DFT results

hydrogenated amorphous silicon carbonitride (a-SiCN:H, 39 at.% H, Si36N22C28H54 cell), reaction Si-C + CH3OH → Si-OCH3 + H-C of one molecule with one Si-C bond, mean of representative bonds, n = 3 by r2SCAN+rVV10 (remark: barely checked against measurements; the glass is a bond-switching model; probably about 0.2 eV too low, to judge by coupled cluster on molecules; many such bonds gave no path) → transition-state energy (relative to the free gas and the empty glass) 2.51 eV, activation barrier (from the molecule's lowest state beside the bond) 3.07 eV
reaction Si(CH3)(OC(CH3)(CHC(CH3)(O)))* → acac* + SiCH3* on Mo(110), acac: acetylacetonate by harmonic transition-state theory on RPBE//rev-vdW-DF2 → log10 of the forward rate constant in s⁻¹ (200 °C) 12.8, log10 of the forward rate constant in s⁻¹ (300 °C) 12.8, log10 of the forward rate constant in s⁻¹ (400 °C) 12.8, log10 of the backward rate constant in s⁻¹ (300 °C, per site at unit coverages) 3.7
Au [Fm-3m, no. 225], point defect Pt_Au by r2SCAN (remark: the same calculation in PBEsol missed its lab check) → isotropic principal value of the elastic dipole (positive if it expands the crystal) -2.5 eV
a Si dangling bond (backed by two Si and one O) with added CH3 near the interface of HfO2/SiO2 on Si(001), 0.6 Å into the Si from interface 1, the upper (001) face of Si against SiO2 by HSE06 (remark: one site in one model) → net spin moment (charge state 0) 0.00 μB